First-principles data

GGA-PBEsol predicts that CaBa$_3$S$_4$ (space group No. 123) has an enthalpy of formation of -2.1 eV atom⁻¹.
WC predicts that AlSrF$_6$ (space group No. 225) has an enthalpy of formation of -3.1 eV atom⁻¹.
PET-MAD-S 1.6 (machine-learned potential) gives CdInSb (space group No. 186) an enthalpy of formation of 0.0 eV atom⁻¹.
HSE gives AgTi$_4$SiN$_2$ (space group No. 187) an enthalpy of formation of -1.1 eV atom⁻¹.
HSE gives CrAu2 (space group Fmmm) an enthalpy of formation of -0.2 eV atom⁻¹.
r²SCAN+SOC predicts that Pt$_2$Ti$_2$Ca (space group No. 139) has an enthalpy of formation of -0.9 eV atom⁻¹.
MACE-MPA-0 (machine-learned potential) predicts that AlNiCuHf (space group No. 186) has an enthalpy of formation of -0.5 eV atom⁻¹.
r²SCAN gives Sr3Al2P4 (space group C2/c) an enthalpy of formation of -1.2 eV atom⁻¹.
MACE-MPA-0 (machine-learned potential) gives Ag$_2$BeSiO$_4$ (space group No. 82) an enthalpy of formation of -1.9 eV atom⁻¹.
r²SCAN+D3(BJ) gives barium aluminum tantalate (Ba$_2$AlTaO$_6$) (space group No. 225) an enthalpy of formation of -3.4 eV atom⁻¹.
r²SCAN+D3(BJ)-ATM gives W$_3$NbCN$_3$ (space group No. 156) an enthalpy of formation of -0.5 eV atom⁻¹.
PET-OMat-S (machine-learned potential) predicts that CdZn$_3$S$_4$ (space group No. 215) has an enthalpy of formation of -0.8 eV atom⁻¹.
PBEsol+D3(BJ) gives CdSrS$_2$O$_8$ (space group No. 164) (remark: doubtful: it includes the strain energy of another functional's geometry) an enthalpy of formation of -1.9 eV atom⁻¹.
HSE predicts that LuLa$_3$S$_6$ (space group No. 156) has an enthalpy of formation of -2.3 eV atom⁻¹.
AM05 gives AlMo$_2$VN$_4$ (space group No. 156) (remark: doubtful: it includes the strain energy of another functional's geometry) an enthalpy of formation of -0.8 eV atom⁻¹.
GGA-PBEsol predicts that SnMoTi$_6$ (space group No. 200) has an enthalpy of formation of -0.1 eV atom⁻¹.
Measurements on CaH2 (Pnma) find a formation enthalpy of -195 kJ/mol (single crystal, 298 K). DFT-LDA gives calcium dihydride (CaH$_2$) (space group No. 225) an enthalpy of formation of -0.7 eV atom⁻¹.
MACE-MPA-0 (machine-learned potential) predicts that InB$_3$As$_4$ (space group No. 115) (remark: doubtful: it relaxed to a cell whose proportions differ from the given one's by over 8%) has an enthalpy of formation of 0.1 eV atom⁻¹.
HSE gives SrCoSi (space group P4/nmm) an enthalpy of formation of -0.3 eV atom⁻¹.
r²SCAN predicts that MoTiGeC$_3$ (space group No. 156) has an enthalpy of formation of 0.1 eV atom⁻¹.
PET-MAD-S 1.6+D3(BJ) (machine-learned potential) predicts that ZnAgLiSiSe$_4$ (space group No. 82) has an enthalpy of formation of -0.7 eV atom⁻¹.
r²SCAN+SOC gives MoNbVP$_3$ (space group No. 146) an enthalpy of formation of -0.9 eV atom⁻¹.
DFT-LDA gives VCu$_2$LiS$_4$ (space group No. 111) an enthalpy of formation of -0.9 eV atom⁻¹.
r²SCAN gives Au2In2S3Se (space group C2) an enthalpy of formation of -0.5 eV atom⁻¹.